Computed values

GGA-PBEsol predicts that Cd₈TeSe₄S₃ in P3m1 has a harmonic mean of the directional hole effective masses of 0.207 m_0 and a mixing energy relative to Cd₂SeS and Cd₂TeSe in the P3m1 structure of 1.939 meV per atom.
rev-vdW-DF2 gives scandium(III) selenide (Sc₂Se₃) in P3̄m1 a harmonic mean of the directional hole effective masses of 0.645 m_0, an isotropic shear modulus μ (Hill approximation) of 14.61 GPa, a Young's modulus (Voigt–Reuss–Hill average) of 38.36 GPa, an elastic stiffness constant C11 of 97.26 GPa and an elastic stiffness constant C12 of 24.86 GPa.
vdW-DF3-opt1 predicts that Rb₆Tl₃As₂P in C2 (remark: doubtful: the gap is so narrow that the bands may be inverted) has a harmonic mean of the directional hole effective masses of 0.536 m_0.
HISS gives RbK₅P₂ in P3m1 (remark: doubtful) a harmonic mean of the directional hole effective masses of 2.067 m_0.